The recoil ejection of HfF from the surface of F-modified a-HfO₂ (O → 2 F, 10.0 per nm²), initially bare (HfF (bridging ligands included) given a 21.07 eV kick normal to and out of the surface, 5 Hf-O, 2 Hf-F and 1 F-Hf bonds to the surface, Hf lying 3.97 Å below the top atom, 1.19 nm² lateral cell, 0 K, one MD run, desorbing fragment = kicked atoms with retained ligands, minus any that broke loose) was studied in r²SCAN molecular dynamics (remark: may be off, as the trajectory didn't conserve energy well; a learned potential made the glass), where its greatest force pulling the departing fragment back equals 7.90 eV/Å and its rise of the departing fragment at the greatest force equals 0.76 Å.